Q: What does rev-vdW-DF2 give for Si-terminated hexagonal MoSi2(10-11) with adsorbed HN(CH3)2 (remark: this method missed its lab check on binding energies)?
A: The Gibbs adsorption energy within the harmonic approximation at 200 °C and 10 Pa is 0.06 eV, the Gibbs adsorption energy within the harmonic approximation at 300 °C and 10 Pa is 0.32 eV and the Gibbs adsorption energy within the harmonic approximation at 400 °C and 10 Pa is 0.57 eV.

Q: What does ωB97X-D3(BJ) give for gaseous GeCl4(NHMe2)⁻ (doublet, anion of: tetrachloro(dimethylamine)germanium)?
A: The Ge partial atomic charge (Hirshfeld) is 0.25 e, the least positive Hirshfeld partial charge among the chlorine atoms is -0.37 e, the maximum Hirshfeld partial charge among the Cl atoms is -0.25 e, the Hirshfeld charge on the dimethylamine ligand is 0.03 e, the Hirshfeld N_α − N_β for the Ge atom is 0.38 and the lowest Hirshfeld atomic spin density among the Cl atoms is 0.04.

Q: What does r²SCAN+rVV10//rev-vdW-DF2 give for CH2CHCH on the (110) surface of molybdenum (remark: the same calculation in rev-vdW-DF2 missed its lab check)?
A: The formation energy referenced to gas-phase CH4 and H2 is 1.62 eV.

Task: estimate the r²SCAN with a full core hole result for an O atom (neighbours Ga at 1.81 Å (which has 4 O), Ga at 1.86 Å (4 O), In at 2.08 Å (5 O)) in low-density a-InGaZnO4 (ρ = 4.75 g/cm³) (quenched structure 4, no defects, broadening of 1 eV, energy axis shifted so the ZnO peak matches experiment) (remark: not checked against measurements; a learned potential made the glass).
Answer: O K-edge XAS peak cross-section (1st of 3 peaks) 1.15 Mb, σ_abs at O K-edge peak 2 of 3 0.89 Mb and O K-edge XANES intensity at the top of peak 3 of 3 (as a cross section) 0.38 Mb

Task: estimate the transition-state theory on ωB97M-V//r²SCAN+rVV10 result for butanethiol adsorbed on methylated amorphous SiO2 (a model of SiOCH), with 2.8 Si-CH3 and 1.4 OH per nm² (1.45 nm² cell) (remark: not checked against measurements; one patch of a glass that a learned potential made; the slab may have a lower form).
Answer: Arrhenius desorption activation energy of the intact molecule at 250 °C 0.65 eV, lg(k_des/s⁻¹), molecular desorption, T = 150 °C 9.1, lg(k_des/s⁻¹), molecular desorption, T = 250 °C 10.6, lg(k_des/s⁻¹), molecular desorption, T = 350 °C 11.6 and lg(k_des/s⁻¹), molecular desorption, T = 450 °C 12.3

Task: estimate the r²SCAN+rVV10 result for the reaction NH3(g) → NH2* + H* (dissociative adsorption; NH2 goes to the Al atom and H to the N atom) at two bonded surface atoms (bare Al and bare N) on AlN(11-20) clean surface (surface cell area 1.07 nm²).
Answer: d(N–Al) at the TS (bond formed) 1.89 Å, d(H–N) at the TS (bond formed) 1.32 Å, transition-state interatomic distance of the N–H bond broken in the reaction 1.36 Å and lower bound on ν_imag at the transition state 1420 cm⁻¹

Q: What does RPBE on r²SCAN geometries give for the recoil ejection of SiHF from the surface of Si0.5Ge0.5(100)-(2×1), with one H on each dimer atom, then modified (added HF: 0.8 per nm²) (kick along the outward normal to the group SiHF as a whole, which has 2 Si-Si bonds to the surface and whose Si lies 1.47 Å below the highest atom, 1.22 nm² cell at 0 K) (remark: not checked against measurements)?
A: The ΔE for removal of neutral SiHF to infinity (all atoms frozen) is 3.75 eV.

Task: estimate the r²SCAN+rVV10 result for (Lu,Ta)-codoped Hf0.5Zr0.5O2 in the non-polar Pbcn phase, with Lu on 12.5% and Ta on 12.5% of cation sites (fully relaxed Hf12Zr12Lu4Ta4O64 supercell, one special quasi-random structure).
Answer: effective coordination number (ECN) of Ta 5.7, average first-shell bond length of Ta 1.982 Å, effective coordination number (ECN) of O 2.8 and average first-shell bond length of O 2.078 Å

Q: What does ωB97M-V//ωB97X-D3(BJ) give for the gas-phase dissociative ionization e⁻ + SiMe3Cl → SiMe3⁺ + Cl + 2 e⁻ (remark: not checked against measurements)?
A: The 0 K thermochemical limit for the reaction is 11.20 eV.

Task: estimate the r²SCAN+rVV10 result for the reaction MoCl5 → MoCl4* + Cl* at a full inhibitor layer of acetic acid (bound by AcOH + OH* → C2H3O2* + H2O; 4.1 per nm²), less one molecule per cell, on amorphous TiO2 with 4.1 OH per nm² (1.46 nm² cell) (remark: one patch of a glass that a learned potential made).
Answer: reacting Mo–O bond distance at the saddle point 1.86 Å, reacting Cl–Ti bond distance at the saddle point 3.26 Å, reacting Mo–Cl bond distance at the saddle point 2.44 Å and reacting O–Ti bond distance at the saddle point 1.82 Å

Task: estimate the LC-ωPBE-D3(BJ)/SMD//B3LYP-D4 result for the aqueous cleavage of the Sn-O bond of Sn(OH)3-OSn(OH)3 (a cluster model of SnO2) by HF2⁻ (1 further explicit water, etchant at 1 mol/L, a path on which the metal first binds the new group) (remark: this method missed its lab check; the change with temperature is unreliable; the metal has fewer neighbors than in many solids, so may react far more easily than its film; the metal may hold too few waters; with so few waters the separated reactants lie too high, so the etchant seems too reactive; ωB97M-V's barriers on metals are below measured ones; forms with a further bridge, which can be much lower, were left out).
Answer: log10 of the Eyring rate constant per bond (s⁻¹) at 80 °C and 1 M etchant 6.1

Task: estimate the ωB97X-D3(BJ) result for gaseous SiH3N(CH3)2.
Answer: dipole moment 1.06 D

Q: What does r²SCAN + transition-state theory with a kT/h prefactor give for host O atom near the interface of a-HfO2 on a-In3GaZn2O8 (3.4 Å into the amorphous HfO2 from interface 2, total charge +1, reaction: O-H → H on another O, sought towards the channel's middle) (remark: one path at one site in one model; the products have a lower arrangement; not checked against measurements)?
A: The log10(k_rev/s⁻¹) with zero-point energy correction at 125 °C is 10.6 and the log10(k_rev/s⁻¹) with zero-point energy correction at 400 °C is 11.8.

Q: What does ωB97X-D3(BJ) give for the activated complex in the gas-phase addition reaction between WOCl4 and H2O that gives W(OH)2Cl4 (singlet reaction channel)?
A: The imaginary-mode wavenumber (magnitude) is 1467 cm⁻¹ and the sum of Hirshfeld charges on the atoms of the first reactant is -0.09 e.

Task: estimate the PBEsol on r²SCAN geometries result for Ta monovacancy in a-Ta4N (mean of the per-site values) (remark: not checked against measurements; a learned potential made the glass; sites were chosen for an easy hop of the host's atom).
Answer: formation energy under Ta-rich conditions (μ_Ta set to bulk Ta) 3.15 eV

Q: What does harmonic transition-state theory on RPBE//rev-vdW-DF2 give for the dissociation of adsorbed HN(CH3)2 into adsorbed CH3NHCH2 and H on Ir(111)?
A: The 200 °C forward rate constant, log10(k/s⁻¹) is 4.2, the 300 °C forward rate constant, log10(k/s⁻¹) is 5.7, the 400 °C forward rate constant, log10(k/s⁻¹) is 6.7, the log10 of the reverse reaction rate per site in s⁻¹ at unit coverages and 300 °C is 4.1 and the log10 of the reactive sticking coefficient at 300 °C is -7.8.

Task: estimate the ωB97M-V//ωB97X-D3(BJ) result for dissociative electron ionisation of an isolated AlClBr2 molecule giving neutral AlClBr, Br⁺ and 2 outgoing electrons (remark: not checked against measurements).
Answer: 0 K thermochemical limit for the reaction 15.91 eV

Task: estimate the LC-ωPBE-D3(BJ)/SMD//B3LYP-D4 with no outer waters result for the aqueous equilibrium [Sn(H2O)5]²⁺ + C5H7O2⁻ ⇌ [Sn(C5H7O2)(H2O)2]⁺ + 3 H2O (ligand, in any protonation state: acetylacetonate) (remark: the same calculation in ωB97M-V/SMD missed its lab check; the method's mean absolute error on like measurements is 8.8 log units).
Answer: log10 K_assoc at T = 25 °C 22.8

Task: estimate the r²SCAN-D4//ωB97X-D3(BJ) result for the gas-phase EI fragmentation AsF3 + e⁻ → [AsF2]⁺ + F + 2e⁻ (remark: not checked against measurements).
Answer: 0 K thermochemical limit for the reaction 14.11 eV

Task: estimate the BEEF-vdW on rev-vdW-DF2 geometries result for an ordered monolayer of the sulfonic acid C6H6O3S (R-SO3H → RSO3* + ½ H2, R = phenyl) on adsorbate-free W(110) surface (remark: not checked against measurements; a small difference, which magnifies errors).
Answer: reaction energy ΔE_r per molecule inserted into the monolayer (from 3.54 to 4.04 molecules/nm², negative if downhill) -3.1 eV and reaction energy ΔE_r per molecule inserted into the monolayer (from 4.04 to 4.72 molecules/nm², negative if downhill) -1.8 eV

Task: estimate the r2SCAN meta-GGA result for a Zn atom (bonded to 4 O; 1.88 Å from the defect) at an O vacancy (charge +2; the missing O was bonded to 1 In and 3 Zn; nearest metals Zn at 1.9 Å, In at 2.6 Å, Zn at 2.7 Å, Zn at 2.7 Å and Zn at 3.1 Å) in amorphous InZnO_x (In/Zn = 1/3) (remark: not checked against measurements; a learned potential made the glass; without the cell's charged background, about 0.2 eV higher per unit of positive charge; with the core hole its sign may differ).
Answer: initial-state Zn 1s binding energy relative to the average for zinc in the defect-free film 0.67 eV and initial-state Zn 1s core-level binding energy shift relative to the same atom in the defect-free structure 0.49 eV

Q: What does DFT (PBEsol) give for La-doped wurtzite AlN with La on 8.33% of cation sites, filling adjacent (0001) planes one after another (σ = 0, Al44La4N48 supercell, monodomain) (remark: the same calculation in r2SCAN+rVV10 missed its lab check)?
A: The piezoelectric modulus d33 is 8.0 pm/V, the piezoelectric modulus d31 is -3.3 pm/V, the piezoelectric modulus d15 is -6.5 pm/V and the clamped-film piezoelectric coefficient d33,f along c is 5.63 pm/V.

Task: estimate the r2SCAN meta-GGA result for Zr on Ga's site in wurtzite GaN (space group P63mc).
Answer: nearest-neighbour Zr–N distance, charge state +1 2.05 Å and Δr(Zr) from the lattice site, q = +1 0.04 Å

Task: estimate the LAK on r²SCAN geometries result for an O atom (neighbours Zn at 2.05 Å (which has 4 O), In at 2.09 Å (5 O), In at 2.19 Å (4 O); 2.15 Å from the defect) at an O vacancy (charge +1; the missing O was bonded to 4 In; nearest metals In at 1.7 Å, In at 2.2 Å, In at 2.3 Å, In at 2.4 Å and Zn at 3.7 Å) in amorphous mixed oxide of indium, gallium and zinc in the atomic proportions 5:1:6 (remark: a learned potential made the glass; it may ionize in a larger cell; this form is never the stable one in HSE06).
Answer: integrated s spin density within the atom's PAW sphere 0.009 electrons and l = 1 projected spin population in the atom's PAW augmentation sphere 0.056 electrons